Calculated properties

Q: What does optB88-vdW//rev-vdW-DF2 give for the reaction Al(CH3)2Cl* → Al(CH3)2* + Cl* on Al-terminated RuAl(100) precovered with 1.9 chd per nm² (1.61 nm² cell, chd: 1,3-cyclohexadiene) (remark: the same calculation in rev-vdW-DF2 missed its lab check on clean surfaces' barriers; the clean surface's cell may differ in width)?
A: The TS energy shift, covered minus clean surface, gas-referenced is -0.06 eV.

Task: estimate the optB88-vdW//rev-vdW-DF2 result for the reaction CH3OH* → CH3* + OH* on Ru(10-15) precovered with 1.8 (Cp) per nm² (1.69 nm² cell) (remark: the same calculation in rev-vdW-DF2 missed its lab check on clean surfaces' barriers; the clean surface was searched harder than the layer; the clean surface's cell may differ in width).
Answer: TS energy shift, covered minus clean surface, gas-referenced 0.37 eV

Task: estimate the RPBE//rev-vdW-DF2 result for the reaction Ni(CH2CHCH2)(Cp)* → Ni(Cp)* + CH2CHCH2* on Si-terminated NiSi2(111) precovered with 7.8 Cl per nm² (supercell area of 1.15 nm²) (remark: the surface itself rearranges; the layer rearranges into a higher form than its reference, and a lower one may exist; it binds differently on the clean surface).
Answer: TS energy shift, covered minus clean surface, gas-referenced 2.95 eV

Task: estimate the RPBE//rev-vdW-DF2 result for the reaction NiCp(NO)* → Ni(cyclo[CCHCHCHCH])(NO)* + H* on Ni-terminated δ-Ni2Si(100) (axes b < a < c) precovered with 4.8 I per nm² (1.05 nm² cell) (remark: it binds differently on the clean surface).
Answer: TS energy shift, covered minus clean surface, gas-referenced 1.94 eV

Task: estimate the rev-vdW-DF2 result for the reaction Pt(CO)* → Pt* + CO* on Si-terminated PtSi(011) (axes b < a < c) precovered with 12.7 Pt per nm² (supercell area of 1.58 nm²) (remark: this method missed its lab check on clean surfaces' barriers; the layer has a lower arrangement that the search missed; the barrier may be too high, as the path starts above the reactants' lowest state; the surface itself rearranges; counts from the reactant's rearranged layer; the top may be too high, as its layer is in a higher form than the reactant's; the layer is metastable).
Answer: TS energy shift, covered minus clean surface, gas-referenced -0.84 eV

Q: What does rev-vdW-DF2 give for CH3OH(ad) → CH2OH(ad) + H(ad) on EtCp/Ir(211) (EtCp precoverage 1.6 × 10¹⁴ cm⁻²) (supercell area of 1.82 nm²) (remark: this method missed its lab check on clean surfaces' barriers; the barrier may be too high, as the path starts above the reactants' lowest state; the clean surface's cell may differ in width)?
A: The TS energy shift, covered minus clean surface, gas-referenced is 0.18 eV.

Task: estimate the rev-vdW-DF2 result for the reaction SiCl3* → SiCl2* + Cl* on Ru/Si-terminated CsCl-type RuSi(110) precovered with 14.4 Si per nm² (supercell area of 0.97 nm²) (remark: this method missed its lab check on clean surfaces' barriers; the clean surface's value is doubtful).
Answer: TS energy shift, covered minus clean surface, gas-referenced 0.56 eV

Q: What does r2SCAN+rVV10//rev-vdW-DF2 give for the reaction SiH2Cl2* → SiH2Cl* + Cl* on Si-terminated NbSi2(10-12) precovered with 16.3 F per nm² (1.53 nm² cell) (remark: the same calculation in rev-vdW-DF2 missed its lab check on clean surfaces' barriers; the layer has a lower arrangement that the search missed; the barrier may be far too high, as the path may not begin at the reactant's lowest pose; the surface itself rearranges; counts from the reactant's rearranged layer; the top may be too high, as its layer is in a higher form than the reactant's; may include a further rebuilding of the surface; it binds differently on the clean surface)?
A: The TS energy shift, covered minus clean surface, gas-referenced is 6.27 eV.

Q: What does optB88-vdW//rev-vdW-DF2 give for the reaction Si3H8* → SiH3SiH2* + SiH3* on Si-terminated tetragonal MoSi2(112) precovered with 9.7 CO per nm² (supercell area of 1.24 nm²) (remark: the same calculation in rev-vdW-DF2 missed its lab check on clean surfaces' barriers; the layer has a lower arrangement that the search missed; the surface itself rearranges; counts from the reactant's rearranged layer; may include a further rebuilding of the surface; only an estimate, as no saddle converged; it binds differently on the clean surface)?
A: The TS energy shift, covered minus clean surface, gas-referenced is 2.16 eV.

Task: estimate the RPBE//rev-vdW-DF2 result for the reaction Ni(CH2CHCH2)2* → Ni(CH2CHCH2)* + CH2CHCH2* on Ni/Si-terminated NiSi(111) precovered with 5.2 Cl per nm² (1.16 nm² cell) (remark: the layer rearranges into a higher form than its reference, and a lower one may exist; the search may have missed a lower arrangement of the layer; it binds differently on the clean surface).
Answer: TS energy shift, covered minus clean surface, gas-referenced 1.58 eV

Q: What does rev-vdW-DF2 give for the elementary step Rh(acac)(CO)2* → Rh(CH3C(O)CHC(CH2)O)(CO)2* + H* on Zn-precovered Rh(111) (15.9 Zn/nm²) (1.57 nm² cell, acac: acetylacetonate) (remark: this method missed its lab check on clean surfaces' barriers; it binds differently on the clean surface)?
A: The TS energy shift, covered minus clean surface, gas-referenced is 3.44 eV.

Task: estimate the rev-vdW-DF2 result for O loss from MoO2(acac)2* to give MoO(acac)2*, with O left adsorbed, on Mo(321) already covered by 5.4 adsorbed Si per nm² (1.67 nm² cell, acac: acetylacetonate) (remark: this method missed its lab check on clean surfaces' barriers; the clean surface was searched harder than the layer; it binds differently on the clean surface).
Answer: TS energy shift, covered minus clean surface, gas-referenced 2.58 eV

Q: What does RPBE//rev-vdW-DF2 give for Si3H8* → SiH3SiH2SiH2* + H* on Co/Si-terminated CoSi(100) with 3.4 preadsorbed CO per nm² (supercell area of 1.17 nm²) (remark: the clean surface's value is doubtful; the top lies below the separated reactants or products)?
A: The TS energy shift, covered minus clean surface, gas-referenced is 0.94 eV.

Q: What does rev-vdW-DF2 give for the elementary step MoBr4* → MoBr3* + Br* on the Si termination of Mo3Si(110) at 5.9 nm⁻² I precoverage (supercell area of 1.35 nm²) (remark: this method missed its lab check on clean surfaces' barriers; the clean surface was searched harder than the layer; it binds differently on the clean surface)?
A: The TS energy shift, covered minus clean surface, gas-referenced is 3.56 eV.

Q: What does optB88-vdW//rev-vdW-DF2 give for SiH4(ads) → SiH3(ads) + H(ads) on Si-terminated TaSi2(10-12), CH3O-precovered at 7.9 nm⁻² (supercell area of 1.53 nm²) (remark: the same calculation in rev-vdW-DF2 missed its lab check on clean surfaces' barriers; the layer has a lower arrangement that the search missed; the surface itself rearranges; counts from the reactant's rearranged layer; the top may be too high, as its layer is in a higher form than the reactant's; the search may have missed a lower arrangement of the layer; may include a further rebuilding of the surface; it binds differently on the clean surface)?
A: The TS energy shift, covered minus clean surface, gas-referenced is 0.83 eV.

Q: What does optB88-vdW//rev-vdW-DF2 give for the reaction TiCpCl3* → Ti(cyclo[CCHCHCHCH])Cl3* + H* on Al-terminated γ-TiAl(110) precovered with 6.6 H per nm² (supercell area of 1.37 nm²) (remark: the same calculation in rev-vdW-DF2 missed its lab check on clean surfaces' barriers; the layer has a lower arrangement that the search missed; counts from the reactant's rearranged layer; the top may be too high, as its layer is in a higher form than the reactant's; it binds differently on the clean surface)?
A: The TS energy shift, covered minus clean surface, gas-referenced is -0.71 eV.